Calculated properties

r2SCAN predicts that Al$_{13}$Mn$_{2}$ (1$\bar{1}$0) in P$\bar{1}$ has an E$_{vac}$ − E$_{F}$ of 4.26 eV.

r2SCAN predicts that Pd$_{3}$Zn (111) in I4/mmm has an E$_{vac}$ − E$_{F}$ of 4.74 eV.

r2SCAN gives CoIr$_{3}$ (213) in I4/mmm an E$_{vac}$ − E$_{F}$ of 5.01 eV.

r2SCAN gives the (31-2) surface of La2Al7 in C2/m an E$_{vac}$ − E$_{F}$ of 3.79 eV.

r2SCAN gives AgZnZr (11$\bar{2}$0) in P6$_{3}$/mmc an E$_{vac}$ − E$_{F}$ of 4.51 eV.

r2SCAN predicts that AlTeY$_{2}$ (010) in Cmcm has an E$_{vac}$ − E$_{F}$ of 3.57 eV.

r2SCAN predicts that the (131) surface of MoIr5 in Cmmm has an E$_{vac}$ − E$_{F}$ of 5.34 eV.

r2SCAN predicts that GaHf$_{3}$N$_{2}$ (10$\bar{1}$0) in P6$_{3}$/mmc has an E$_{vac}$ − E$_{F}$ of 3.31 eV.

r2SCAN predicts that Fe$_{3}$Pt$_{7}$ (11$\bar{1}$) in C2/m has an E$_{vac}$ − E$_{F}$ of 5.24 eV.

r2SCAN predicts that Pd$_{3}$Sb$_{3}$Sr$_{2}$ (112) in Immm has an E$_{vac}$ − E$_{F}$ of 3.88 eV.

r2SCAN predicts that SiZnZr$_{4}$ (111) in P4/mcc has an E$_{vac}$ − E$_{F}$ of 3.49 eV.

r2SCAN predicts that FeB-type NiY (101) in Pnma (no spin) has an E$_{vac}$ − E$_{F}$ of 2.62 eV.

r2SCAN gives the (103) surface of HfTiIr in Imma an E$_{vac}$ − E$_{F}$ of 3.87 eV.

r2SCAN predicts that Na$_{3}$Pb$_{3}$Sc$_{2}$ (10$\bar{1}$0) in P6$_{3}$/mcm has an E$_{vac}$ − E$_{F}$ of 2.58 eV.

r2SCAN gives N$_{2}$Sc$_{3}$ (001) in C2/m an E$_{vac}$ − E$_{F}$ of 3.22 eV.

PBEsol predicts that Heusler Pd$_{2}$SnY (111) has an E$_{vac}$ − E$_{F}$ of 4.48 eV.